DFT results

DFT-HSE06 gives tantalum oxide (Ta3O8) [Pmma, no. 51] (-1.5% uniaxial strain along [010]) a computed band gap of 0.00 eV.
GW (G0W0@HSE06) predicts that TiGeO4 [I-4] has a computed band gap of 7.76 eV.
DFT-PBEsol predicts that Rh2Pt7 intermetallic [P-31m, no. 162] has a computed band gap of 0.00 eV.
DFT-HSE06 gives GaAl6P2As5 [Imm2, no. 44] a computed band gap of 2.10 eV.
r²SCAN+D3(BJ) predicts that Mg5HgSTe5 [Pmm2, no. 25] has a computed band gap of 1.87 eV.
PBEsol+DMFT predicts that NiZn2Al intermetallic [P63/mmc, no. 194] (on the lattice of PtZn2Al) has a computed band gap of 0.00 eV.
HSE06+D3(BJ) gives Sc2S2Se [R3m, no. 160] a computed band gap of 1.98 eV.
r²SCANh predicts that PbGe2SSe2 [Imm2, no. 44] (at 4 GPa) has a computed band gap of 0.39 eV.